Formula	Symmetry	Method	Result
Ca2CoGa4Ge2	No. 139	r2SCAN	electrons per atom (filled shells, Co 3d) 8.1; band centre from the Fermi level (filled shells, Co 3d) -1.46 eV; electrons per atom (filled shells, Ga 4s) 1.1; band centre from the Fermi level (filled shells, Ga 4s) -6.62 eV; electrons per atom (filled shells, Ga 4p) 2.1; band centre from the Fermi level (filled shells, Ga 4p) -4.00 eV
SrNiPuO6	C2/c	r²SCAN+U	formation energy -2.15 eV/atom
Cs2SiH4F2	No. 12	r²SCAN shifted to the HSE06 gap	refractive index at 589 nm (at 42° from c) 1.62; refractive index at 589 nm (at 39° from a) 1.70; refractive index at 589 nm (along b) 1.72
V3MnFe	C2/m	r2SCAN	nearest neighbours (V–Mn) 2.47 Å; nearest neighbours (V–Fe) 2.48 Å